First-principles data

We ran DFT (r2SCAN) on the (001) facet of Al3 Si2 Y2 (space group C2/m) (film 12.9 angstroms in thickness) and found that its average nearest-neighbor distance is 2.676 Å, its slab thickness d between the centres of the outermost atoms is 11.30 Å and its closest atom–atom distance is 2.378 Å.
We ran r2SCAN+D3(BJ) on a two-dimensional (2D) nanosheet of O4 Ta1 W1 (space group Cm) (N = 2 layers) and found that its average nearest-neighbor distance is 2.036 Å, its thickness t measured between outermost atomic centres is 7.338 Å and its mean spacing of neighbouring layers is 4.953 Å.